| formula | space group | case | functional | remark | result |
|---|---|---|---|---|---|
| Cu2Ni3Sn2 | Cm | +4.5% shear strain between [100] and [010] | r2SCAN meta-GGA | - | mean distance to the nearest neighbour 2.451 Å; shortest distance from Ni to its first shell of neighbours 2.403 Å; longest distance from Ni to its first shell of neighbours 2.693 Å |
| Ca2MnO3Br | P4/nmm | - | rVV10 | not the ground state | elastic constant C13 31.18 GPa; elastic constant C33 51.26 GPa; elastic constant C44 26.47 GPa; largest spin moment on one atom 3.229 μB; Poisson's ratio (Hill average) 0.252 |
| ZrFeCoGa | F-43m | - | r2SCAN meta-GGA | - | lattice constant a 5.994 Å; density 8.504 g/cm³; mean distance to the nearest neighbour 2.595 Å |
| FeTiO₃ (iron(II) titanate) | Pnma | on the lattice of CdTiO3 | r2SCAN meta-GGA | - | mean distance to the nearest neighbour 2.025 Å; mean distance from the Fe site to its 8 nearest neighbours 2.443 Å |